Simulation summary

FeCoB2 (space group Pmn21), +1.5% biaxial strain in the (001) plane, other dimensions held
functional: DFT-PBE
mean NN distance: 1.971 angstrom
minimum first-shell distance around B: 1.825 angstrom
maximum distance from B to its first-shell neighbors: 1.825 angstrom

CuPt-ordered GaP0.5As0.5, (0001) in-plane biaxial strain of +2.25%, no out-of-plane cell relaxation
functional: DFT-PBE
mean NN distance: 2.440 angstrom
minimum first-shell distance around P: 2.400 angstrom
maximum distance from P to its first-shell neighbors: 2.465 angstrom

CrTaO4 (chromium(III) tantalate) (space group Cmmm, #65), in the unit cell of CrVO4
functional: DFT-PBE
mean NN distance: 1.904 angstrom
average distance from the Ta site to its 6 nearest neighbors: 1.949 angstrom

Al3GaInP5 (space group Imm2, #44), (010) in-plane biaxial strain of +2.4%, no out-of-plane cell relaxation
functional: DFT-PBEsol
mean NN distance: 2.418 angstrom
minimum first-shell distance around In: 2.543 angstrom
maximum distance from In to its first-shell neighbors: 2.557 angstrom

cementite-type Pd3P, uniaxial ε_[010] = +1.6%, ε_⊥ = 0
functional: DFT-r2SCAN
mean NN distance: 2.323 angstrom
minimum first-shell distance around Pd: 2.312 angstrom
maximum distance from Pd to its first-shell neighbors: 2.653 angstrom

ordered AlP0.5Sb0.5 (space group P3m1, #156), in the unit cell of Ga2PSb
functional: DFT-r2SCAN
mean NN distance: 2.444 angstrom
average distance from the Al site to its 4 nearest neighbors: 2.516 angstrom

Hf2Mo2CN3 (space group P-6m2), +3% uniaxial strain along [11-20], other dimensions held
functional: DFT-PBEsol
mean NN distance: 2.236 angstrom
minimum first-shell distance around Hf: 2.246 angstrom
maximum distance from Hf to its first-shell neighbors: 2.272 angstrom

Li4OI2, sheet, +1.5% biaxial strain in its plane
functional: DFT-PBEsol
mean NN distance: 2.206 angstrom
distance between the outermost atomic planes: 4.675 angstrom
minimum first-shell distance around Li: 1.840 angstrom
maximum distance from Li to its first-shell neighbors: 2.037 angstrom